[HSE06] orthorhombic Ra₂Sn (space group No. 62): theoretical band gap Eg = 0.24 eV